Calculations on a t-ZrO2 (101) slab in vacuum (P42/nmc, 6 cation layers) (planes indexed in a 3.6 × 3.6 × 5.2 Å lattice, bare surfaces, 2 scandium replacing zirconium and 1 oxygen vacancy per 45 Å² cell, dopants in the middle of the film) with one-shot HSE06 on r2SCAN+rVV10 orbitals and geometries (remark: not checked against measurements; the doped film is only metastable; includes a rearrangement of a face) yield an energy of solution of Sc from cubic bixbyite Sc2O3, releasing monoclinic ZrO2 of 0.421 eV per Sc.
With hybrid DFT (HSE06), we obtain for interstitial O near the a-HfO2/a-InGaZn4O7 interface (0.1 Å into a-InGaZn4O7 from interface 2, q = +2: 2 O neighbours, q = -2: 1 Ga + 1 Hf + 1 Zn neighbours) (remark: one site in one model; the glass itself may hold the carrier; not converged with the cell's size; this method missed its lab check) a thermodynamic charge-state transition energy (0/-2) measured from the valence band top of amorphous InGaZn4O7 of 1.76 eV, an energy from the 0/-2 transition level up to the amorphous InGaZn4O7 CBM of 0.71 eV, a thermodynamic charge-state transition energy (0/-2) measured from the valence band top of amorphous HfO2 of 1.78 eV and an energy from the 0/-2 transition level up to the amorphous HfO2 CBM of 3.78 eV.